| compound | symmetry | system | theory | result |
|---|---|---|---|---|
| rhombohedral Li2NiO6I | R3, no. 146 | substitutional Co on the Ni site, site fraction 1/4 | DFT-r2SCAN | substitutional energy -1.11 eV |
| hexagonal Zr2VC (zirconium vanadium carbide) | P6_3/mmc, no. 194 | - | DFT-r2SCAN | DOS near E_F (about ±0.2 eV) 0.770 states/eV per atom; spin polarization near E_F -5.08 %; maximum spin magnetic moment on a single atom 1.933 Bohr magnetons |